Computed values

Task: estimate the HSE06 result for C₅H₁₀N₂NiO₈ in P1̄, no. 2.
Answer: calculated bandgap 4.9 eV

Q: What does r2SCAN+rVV10 give for Hf4Ni4BiSb3 in Pmm2?
A: The density of states N(E) averaged over approximately EF ± 0.4 eV is 0.553 states/eV per atom and the ΔE vs. Fmm2 order is -0.750 meV per atom.

Task: estimate the DD-r2SCANH result for MgZnSSe in Pm, no. 6.
Answer: calculated bandgap 3.7 eV

Task: estimate the r²SCAN result for Rb2VF4 in I4/mmm (spins parallel).
Answer: total magnetic moment per atom 0.4 Bohr magnetons per atom

Q: What does SevenNet-0 (machine-learned potential) give for Ba₂RuCdN in P4/mmm, no. 123 (on the lattice of Ba2RuZnN)?
A: The B0 is 52 GPa.

Q: What does PBEsol give for CoNiSi₄ in Pmmn, no. 59?
A: The density of states N(E) averaged over approximately EF ± 0.4 eV is 0.195 states/eV per atom.

Task: estimate the PET-OMAD-S (machine-learned potential) result for wurtz-kesterite Ag₂ZnSiS₄ (+3% uniaxial strain along [010]).
Answer: strain energy Es 3.252 meV per atom and tension-positive uniaxial stress 1.752 GPa

Task: estimate the LDA result for HfZrCo2Zn2 in Amm2 (+4.5% shear strain between [010] and [100]).
Answer: calculated bandgap 0.0 eV

Q: What does r²SCAN give for Y₂CuAgO₄ in P6̄m2, no. 187?
A: The mean atomic volume is 16 Å³/atom.

Task: estimate the HSE06 result for BaAg₂SiO₃Se in Cmm2, no. 35.
Answer: calculated bandgap 1.3 eV

Task: estimate the rVV10 result for C₅FeSe₅ in C2/c, no. 15 (-1% biaxial strain in the (100) plane).
Answer: calculated smallest valence-to-conduction band gap at the same k-point 1.543 eV

Task: estimate the rVV10 result for TaMnPt6 in P4/mmm.
Answer: min. optical phonon freq. at Γ (imag. as negative) 76.86 1/cm